HSE06 (partly with r2SCAN force constants) + T-matrix and Boltzmann transport gives a lanthanum-on-indium substitution in IGZO (ZnInGaO4) in R3m, No. 160 (ordered structure, neutral charge state, defect concentration 1×10²⁰ cm⁻³) (remark: the same calculation in r2SCAN missed its lab check; the real, disordered material conducts heat much less well) a mean phonon scattering rate at 0.5 THz due solely to defect-induced IFC changes of 0.0056 ns⁻¹, a mean phonon scattering rate at 1 THz due solely to defect-induced IFC changes of 0.092 ns⁻¹, a mean phonon scattering rate at 1.5 THz due solely to defect-induced IFC changes of 0.73 ns⁻¹, a mean phonon scattering rate at 2 THz due solely to defect-induced IFC changes of 48 ns⁻¹, a mean phonon scattering rate at 3 THz due solely to defect-induced IFC changes of 22 ns⁻¹ and a mean phonon scattering rate at 4 THz due solely to defect-induced IFC changes of 36 ns⁻¹.
r2SCAN+rVV10//rev-vdW-DF2 gives the decomposition step of surface-bound cyclic C(CC)CHCHC(CH)CHCH to cyclic C(C)CHCHC(CC)CHCH plus adsorbed H on Ru(0001) (remark: not checked against measurements) a reaction energy E_rxn, non-interacting separate adsorbates of -0.22 eV.
transition-state theory on rev-vdW-DF2//r2SCAN+rVV10 gives the reaction O-H* + O-InMe2* → (O)2InMe* + CH4 (later ligand exchange; following O-H* + InMe3 → O-InMe2* + CH4; the grafted In is bonded to one O and one OH of the surface) on hydroxylated cubic bixbyite In2O3(111) with 3.4 bridging OH groups per nm² (surface supercell of 1.78 nm²) (remark: r2SCAN+rVV10 missed its lab check on barriers; a lower path may exist) a log₁₀ of the first-order rate constant for barrier crossing at 100 °C, in s⁻¹ of -3.0, a log₁₀ of the first-order rate constant for barrier crossing at 200 °C, in s⁻¹ of 0.4, a log₁₀ of the first-order rate constant for barrier crossing at 300 °C, in s⁻¹ of 2.6 and a log₁₀ of the first-order rate constant for barrier crossing at 400 °C, in s⁻¹ of 4.2.
r2SCAN-D4//ωB97X-D3(BJ) gives the gas-phase ion-pair formation e⁻ + MoCpH(CO) → MoCp(CO)⁺ + H⁻ + e⁻ (remark: not checked against measurements) a 0 K thermochemical threshold energy of 8.45 eV.
r2SCAN meta-GGA gives a near-interface Ga dangling bond backed by three N, Al2O3 on Al0.25Ga0.75N(0001) (0.9 Å into the Al0.25Ga0.75N from interface 1, the Ga face, (0001), of Al0.25Ga0.75N against Al2O3, total charge 0, reaction: Ga-H + H2O → Ga-OH + H2) (remark: one path at one site in one model; not checked against measurements) a forward barrier height of 0.77 eV.
r2SCAN+rVV10 + harmonic transition-state theory gives an S vacancy near the interface of an amorphous Al2O3 layer on a MoS2 monolayer (1.5 Å into the monolayer MoS2 from interface 1, total charge +1, reaction: H in the S vacancy → the vacancy + H on a nearby anion) (remark: one path at one site in one model; only H's modes are counted; no tunnelling; not checked against measurements) a forward-rate isotope ratio, H over D, at T = 125 °C of 1.0, a forward-rate isotope ratio, H over D, at T = 400 °C of 1.2, a hydrogen-to-deuterium isotope effect on the backward reaction rate at 125 °C of 3.4 and a hydrogen-to-deuterium isotope effect on the backward reaction rate at 400 °C of 2.2.
r2SCAN+rVV10 gives polar orthorhombic (Pca21) HfO2 ((001) film at +1% biaxial strain, uniform polarization reversal with oxygen crossing the cation planes, through Pbcm) an anion switching displacement relative to the cations (mean) of 0.699 angstrom and an effective charge per anion over the polarization reversal path of -2.07 e.
LC-ωPBE-D3(BJ)/SMD//B3LYP-D4 gives the aqueous cleavage of the Si-Ge bond of SiF3-GeH3 (a cluster model of SiGe) by OH⁻ (3 further explicit waters, etchant at 1 mol/L, associative path) (remark: this method missed its lab check; no saddle was found, so a constrained structure stands in for it) a G(TS1) − G(separated reactants) for Si–O formation at 25 °C of 46.3 kJ mol⁻¹ and a relative Gibbs energy of TS4 (Si-O bond forming, 25 °C, separated reactants = 0) of -1.7 kJ mol⁻¹.
HSE06 hybrid DFT gives F on O's site in amorphous In-Ga-Zn oxide (In:Ga:Zn = 5:1:3) (at an O site originally bonded to Zn at 1.99 Å, In at 2.08 Å, Zn at 2.12 Å, In at 2.19 Å, Fermi level at the conduction band minimum, against ½F2 and ½O2) (remark: a learned potential made the glass; not checked against measurements; one site in one model; may include the glass's own relaxation; in a larger cell the conduction band may take its electrons) a formation energy of the defect in the -1 charge state of 0.57 eV.
DD-PBE0 + transition-state theory with r2SCAN prefactors gives vacant O site in amorphous Ga–Zn oxide (Ga:Zn = 1:5) (sample #4, 150 atoms) (remark: a learned potential made the glass; not checked against measurements) a log10 of the defect diffusion coefficient in cm²/s for charge state +2 at 100 °C of -20.9, a log10 of the defect diffusion coefficient in cm²/s for charge state +2 at 200 °C of -16.6, a log10 of the defect diffusion coefficient in cm²/s for charge state +2 at 300 °C of -13.8 and a log10 of the defect diffusion coefficient in cm²/s for charge state +2 at 400 °C of -11.9.
HSE06 on r2SCAN+rVV10 geometries predicts that an M-phase (P21/c) ZrO2 (010) film with 6 layers of metal ions and vacuum on both sides (4 H2O(ads) per side per cell, cell area 27 Å²) (remark: not checked against measurements; some molecules are loosely bound and turn easily; sensitive to the arrangement of H; the k-mesh can miss a band edge) has an ionisation potential averaged over the two faces of 7.71 eV, an electron affinity χ (two-surface average) of 2.33 eV and a calculated band gap Eg (counting any surface states) of 5.4 eV.
r2SCAN meta-GGA predicts that S segregated to the coincidence interface between Cu(111) and Al-terminated wurtzite AlN(0001) (Γ = 1/0.72 atoms/nm², 13:9 interface supercell, twisted by 13.9°, AlN lattice strained -2.2% and -2.2%) (remark: this method missed its lab check; an idealized interface, with no sites tried inside the AlN; the conductor would break within itself first; includes a transfer of charge that parted faces wouldn't have) has a change in Griffith work of interfacial separation per solute atom (Rice-Wang, negative if embrittling), solute on the AlN fracture surface of -3.36 eV and an areal change in work of separation caused by the solute (negative if embrittling), solute on the AlN fracture surface of -0.75 J m⁻².
rev-vdW-DF2 predicts that the surface step MoBr* + H* → Mo* + HBr* on the Mo(321) surface (remark: this method missed its lab check; no saddle, and the path may rise further; the top lies below the separated reactants or products) has a barrier along the proposed path, relative to the separately adsorbed reactants of 1.88 eV.
HSE06 hybrid DFT gives an oxygen-on-carbon substitution adjacent to a carbon vacancy in 4H-carborundum in P63mc, No. 186 (4H polytype, charge +1, spin 1/2, on the hexagonal site of C and the quasi-cubic site of C, about Cs symmetry, nucleus: Si with 4 C at 1.88 to 1.93 Å, 3.12 Å from the atom with the most spin, mean of 2 alike) (remark: rough, as it's sensitive to the k-mesh; the isotropic part lacks core polarization) an isotropic ²⁹Si hyperfine parameter A_iso of -6.51 MHz and an anisotropic ²⁹Si hyperfine constant b (A∥ = a + 2b) of -1.03 MHz.
r2SCAN-D4//ωB97X-D3(BJ) predicts that gaseous CoS (name: cobalt monosulfide) (remark: the doublet is spin-contaminated, so the true gap may differ much) has an electronic energy difference E(doublet) − E(quartet) of 0.59 eV.
r2SCAN-D4//ωB97X-D3(BJ) predicts that the dissociative (e,2e) reaction of gas-phase OsO2Cl leading to neutral OsO2 and the Cl⁺ ion (remark: not checked against measurements) has a 0 K thermochemical threshold energy of 17.27 eV.
r2SCAN+rVV10 predicts that bis(cyclopentadienyl)dimethylhafnium adsorbed on a full inhibitor layer of ethanol (bound by EtOH → C2H5O* + ½ H2; 6.7 per nm²) on clean W(110) (supercell area of 1.48 nm²) (remark: not checked against measurements) has an E_ads of the molecule (negative = bound) of -0.61 eV.
RPBE predicts that Ir on Si's site in TiSi2 in Fddd (with a the shortest axis and c the longest) (remark: not checked against measurements) has a formation energy relative to the most stable Ir site in the extreme Ti-rich limit, where a native defect has zero formation energy of 0.00 eV, a formation energy relative to the most stable Ir site in the extreme Si-rich limit, where a native defect has zero formation energy of 4.43 eV and a defect formation energy relative to the lowest-energy Ir site, with chemical potentials halfway between their extremes of 1.90 eV.
r2SCAN-D4//ωB97X-D3(BJ) gives the gas-phase DEA reaction SiHBr + e⁻ → SiH⁻ + Br (remark: not checked against measurements) a 0 K thermochemical threshold energy of 2.32 eV.
PBE0-D3(BJ)//ωB97X-D3(BJ) gives dissociative ionization of gas-phase CCl2Br2 by electron impact to give CCl2Br⁺ + Br + 2e⁻ a 0 K thermochemical threshold energy of 10.13 eV.
transition-state theory on PBEsol with r2SCAN+rVV10's prefactor gives a single Ru adatom on In-substituted Cu(111) (In in 1/4 of the top layer) (remark: not checked against measurements; functionals disagree on its spin; the added element's arrangement is assumed) a hop frequency per pathway in the easiest direction at 25 °C of 3.3 s⁻¹, a hop frequency per pathway in the easiest direction at 100 °C of 810 s⁻¹, a hop frequency per pathway in the easiest direction at 250 °C of 420000 s⁻¹ and a hop frequency per pathway in the easiest direction at 400 °C of 1.4e+07 s⁻¹.
scalar-relativistic CCSD(T) predicts that the isolated neutral As–Tl diatomic system (lowest-energy state found, with respect to the isolated atoms) (remark: not checked against measurements) has a potential energy of interaction with the atoms 0.9 Å apart of 363.5 eV and a potential energy of interaction with the atoms 1 Å apart of 224.3 eV.
r2SCAN+rVV10//rev-vdW-DF2 predicts that *Al(C2H5)2Cl → *Al(C2H5)2 + *Cl on the Al/Ir-terminated IrAl(110) facet (remark: the same calculation in rev-vdW-DF2 missed its lab check) has an intrinsic activation energy of the surface step, from the adsorbed reactant of 0.19 eV and a transition-state energy relative to the gas-phase reactant of -2.22 eV.
r2SCAN meta-GGA predicts that an O atom (bonded to 3 In; 2.81 Å from the defect) at interstitial H (charge +1; as a hydroxyl; nearest metals In at 2.6 Å, Zn at 2.6 Å, In at 2.7 Å, In at 2.8 Å and Ga at 3.2 Å) in amorphous In-Ga-Zn oxide (In:Ga:Zn = 4:1:1) (remark: not checked against measurements; a learned potential made the glass; without the cell's charged background, about 0.2 eV higher per unit of positive charge; with the core hole its sign may differ) has an O 1s binding energy shift in the initial-state approximation, relative to the O mean in the pristine film of -0.37 eV and a change in the atom's initial-state O 1s binding energy on introducing the defect of 0.00 eV.